Computed values

| formula | symmetry | system | method | remark | ε(+4/+1) − Ev [eV] | Ec − ε(+4/+1) [eV] | ε(+1/0) − Ev [eV] | Ec − ε(+1/0) [eV] | ε(0/−1) − Ev [eV] | Ec − ε(0/−1) [eV] |
|---|---|---|---|---|---|---|---|---|---|---|
| Gd2S3-type Y2O3 | Pnma | C on O's site, site 4c at 0.13 0.25 0.78 | DFT-HSE06 | further charges may be stable | 2.35 | 1.92 | 2.79 | 1.49 | 3.33 | 0.95 |